* Y6As5Bi in C2/m: PET-OMAD-S (machine-learned potential) bulk modulus 73 GPa
* Li2TlAsSe4 in I-42m: LDA bulk modulus 33 GPa
* titanium thallium tin carbide (Ti6TlSnC2) in Fm-3m: MACE-MPA-0 (machine-learned potential) bulk modulus 132 GPa
* silver mercury indium sulfide (AgHg2InS4) in Cm: PBEsol bulk modulus 57 GPa
* lutetium gallium carbide (LuGaC) in P2_1/m: r²SCAN bulk modulus 116 GPa
* InCuHfSeS2 in P21/m: PET-OMat-S (machine-learned potential) bulk modulus 35 GPa
* Ti3CN2 in P4/nmm: MACE-MPA-0 (machine-learned potential) bulk modulus 264 GPa
* iridium indium oxide (IrIn2O6) in P4_2/mnm: PBEsol (remark: doubtful) bulk modulus 180 GPa
* Hf2V2SiGe in Cmcm: MACE-MPA-0 (machine-learned potential) bulk modulus 145 GPa
* In4SiCS2 in I-42m: LDA bulk modulus 71 GPa
* GaAl2Te3 in C2/m: MACE-MPA-0+D3(BJ) (machine-learned potential) bulk modulus 22 GPa
* titanium molybdenum nitride (Ti2Mo2N3) in I4/mmm: SevenNet-l3i5 (machine-learned potential) bulk modulus 212 GPa